DFT results

Ge–Si bond oxidation in Ge(SiH3)3-SiH3 (SiGe model cluster) by aqueous HO2⁻, reactants plus 3 explicit H2O, etchant conc. 1 M, multistep oxidative route by PBE0-D3(BJ)/SMD//B3LYP-D4 (remark: this method missed its lab check) → Gibbs energy of the reactant complex relative to the separated reactants (25 °C) 28.6 kJ/mol, Gibbs energy of the first intermediate relative to the separated reactants (with the bond whole, 25 °C) 5.6 kJ/mol, Gibbs energy of the second intermediate relative to the separated reactants (with the bond broken and nothing in its place, 25 °C) 6.4 kJ/mol, Gibbs energy of the third transition state relative to the separated reactants (Ge-O forms and O-O breaks, 25 °C) 33.7 kJ/mol, Gibbs energy of the product complex relative to the separated reactants (25 °C) -379.3 kJ/mol
the aqueous cleavage of the Si-F bond of Si(OH)F2-F by OH⁻, 3 further explicit waters, etchant at 1 mol/L, associative path by DLPNO-CCSD(T)/CBS//B3LYP-D4 plus ωB97M-V/SMD solvation (remark: this method missed its lab check) → Gibbs energy of the reactant complex relative to the separated reactants (25 °C) -50.6 kJ/mol, Gibbs energy of the first transition state relative to the separated reactants (Si-O forms and 2 H transfers, 25 °C) 8.7 kJ/mol, Gibbs energy of the intermediate relative to the separated reactants (adduct, 25 °C) -72.5 kJ/mol, Gibbs energy of the second transition state relative to the separated reactants (Si-F breaks, 25 °C) -32.6 kJ/mol, Gibbs energy of the product complex relative to the separated reactants (25 °C) -54.0 kJ/mol
aqueous cleavage of the Si-Si bond of SiH(OH)-SiH2 in the ring SiH(OH)(SiH2)4 (a cluster model of amorphous silicon) by water, direct pathway with no adduct intermediate, in pure water, 3 extra water molecules treated explicitly by ωB97M-V/C-PCM//B3LYP-D4 (remark: this method missed its lab check) → Gibbs energy of the reactant complex relative to the separated reactants (25 °C) 17.4 kJ/mol, Gibbs energy of the first transition state relative to the separated reactants (Si-O forms, Si-Si breaks and H transfer, 25 °C) 94.9 kJ/mol, Gibbs energy of the intermediate relative to the separated reactants (with the bond broken and a new group on the center, 25 °C) 72.8 kJ/mol, Gibbs energy of the second transition state relative to the separated reactants (2 H transfers, 25 °C) 74.7 kJ/mol, Gibbs energy of the product complex relative to the separated reactants (25 °C) -84.5 kJ/mol
Ge-H bond cleavage in Ge(SiH3)(OH)2-H (SiGe cluster model) by aqueous HF2⁻, associative attack at 1 molar etchant, with 3 more water molecules included explicitly by ωB97M-V/SMD//B3LYP-D4 (remark: this method missed its lab check) → Gibbs energy of the reactant complex relative to the separated reactants (25 °C) 18.7 kJ/mol, Gibbs energy of the first transition state relative to the separated reactants (Ge-F forms and H transfer, 25 °C) 52.2 kJ/mol, Gibbs energy of the intermediate relative to the separated reactants (adduct, 25 °C) 34.9 kJ/mol, Gibbs energy of the second transition state relative to the separated reactants (Ge-H breaks and H transfer, 25 °C) 107.8 kJ/mol, Gibbs energy of the product complex relative to the separated reactants (25 °C) -22.6 kJ/mol